Calculated properties

Calculations on rhombohedral Tb7MnI12 (R-3, rhombohedral) with r2SCAN+rVV10 yield a mean vibrational wavenumber of the Tb sublattice of 99 cm⁻¹, a mean vibrational wavenumber of the Mn sublattice of 201 cm⁻¹ and a mean vibrational wavenumber of the I sublattice of 79 cm⁻¹.